Simulation summary

At the DFT (r2SCAN) level, HfSnO4 [I-4m2] shows a hull distance of 75 meV per atom, a cohesive energy per atom of 6.26 eV/atom, a density ρ of 7.20 g/cc and an E_form (SOC) of -2.754 eV/atom.
According to DFT (r2SCAN), YRhIr2B [P4/mmm] has a CIE 1976 lightness of 76, a redness (a*) of 2, a CIE b* of -3 and a chroma (C*ab) of 4.
According to r2SCAN+rVV10, Rb2GeBr5Cl [I4mm, No. 107] has an ab-plane hole mass of 0.87 m_0 and a c-axis hole effective mass of 25 m_0.
According to r2SCAN+rVV10, C10H16BrN3 [Cc, No. 9] has a 44 component of the elastic stiffness tensor in Voigt notation of 4.2 GPa, a 55 component of the elastic stiffness tensor in Voigt notation of 3.8 GPa, a 66 component of the elastic stiffness tensor in Voigt notation of 6.2 GPa, a 15 component of the elastic stiffness tensor in Voigt notation of 2.0 GPa, a 25 component of the elastic stiffness tensor in Voigt notation of 0.3 GPa and a 35 component of the elastic stiffness tensor in Voigt notation of 1.9 GPa.
According to DFT (r2SCAN), CoK2CsO2 [I4/mmm, No. 139] has a largest sphere-integrated spin magnetic moment of 1.68 μ_B.
At the r2SCAN+U level, cubic spinel calcium ferrite shows an iron 3d occupation number per atom of 5.6, a Fe 3d-band center vs. VBM (occupied states) of -5.73 eV, an oxygen 2p occupation number per atom of 5.2 and an O 2p-band center vs. VBM (occupied states) of -2.45 eV.
At the r2SCAN shifted to the HSE06 gap+SOC level, BiAc2Na3S6 [C2/m, No. 12] shows a n(589 nm, E ⊥ ab) of 2.51, a refractive index at 589 nm for light polarized along a of 2.68 and a refractive index nb at 589 nm of 2.68.
At the DFT (r2SCAN) level, AuPt4Ni5 [P4/mmm, No. 123] shows a ⟨V_Bader⟩(Ni) of 10.1 Å^3, a ⟨V_Bader⟩(Pt) of 16.4 Å^3 and a ⟨V_Bader⟩(Au) of 17.0 Å^3.
According to r2SCAN+rVV10, InHg2NaS4 [I-42m, No. 121] has an electron effective mass mn* (density of states) of 0.15 m_0, a conduction band effective density of states Nc at room temperature of 1.4e+18 per cm³, a CB1–CB2 separation of 2.74 eV, a hole effective mass of 0.79 m_0, a hole DOS effective mass of 0.81 m_0 and a NV (300 K) of 1.8e+19 per cm³.
At the r2SCAN+U+rVV10 level, Ag5NiBr8 [Immm] shows a silver 4d occupation number per atom of 9.9, a band center ε_4d − EF of occupied Ag states of -2.79 eV, a nickel 3d occupation number per atom of 8.3, a band center ε_3d − EF of occupied Ni states of -4.38 eV, a bromine 4p occupation number per atom of 5.5 and a band center ε_4p − EF of occupied Br states of -2.88 eV.
According to DFT (r2SCAN), TaNb5C4 [C2/m] has a 44 component of the elastic stiffness tensor in Voigt notation of 156 GPa, a 55 component of the elastic stiffness tensor in Voigt notation of 112 GPa, a 66 component of the elastic stiffness tensor in Voigt notation of 131 GPa, a 15 component of the elastic stiffness tensor in Voigt notation of -1.1 GPa, a 25 component of the elastic stiffness tensor in Voigt notation of -5.2 GPa and a 35 component of the elastic stiffness tensor in Voigt notation of 9.6 GPa.
According to DFT (r2SCAN), IrRh2Se6 [C2/m, No. 12] has a CIE 1976 lightness of 77, a redness (a*) of -2, a CIE b* of 0.00 and a chroma (C*ab) of 2.
At the DFT (r2SCAN) level, the 119Sn Mössbauer resonance in Sn3Mg2La2 [C2/m, No. 12] shows a mean isomer shift δ with respect to CaSnO3 or SnO2 of 1.98 mm/s.
According to r2SCAN shifted to the HSE06 gap, SrPt(PO4)2 [C2/m] has a refractive index n (λ → ∞) of 1.86, an optical dielectric constant of 3.45, a RI at 589 nm of 1.90, a long-wavelength refractive-index anisotropy of 0.080, an optical anisotropy Δn (589 nm) of 0.091 and an Abbe value of 29.
According to DFT (r2SCAN), Li2AgC2O6 [P-1, No. 2] has a distance between the nearest carbon and oxygen atoms of 1.27 Å, a distance between the nearest lithium and oxygen atoms of 1.91 Å and a distance between the nearest silver and oxygen atoms of 2.16 Å.
At the hybrid DFT (HSE06) level, V5Li4O10 [P1, No. 1] shows a maximum absolute local magnetic moment on V (atomic-sphere integration) of 1.50 μ_B.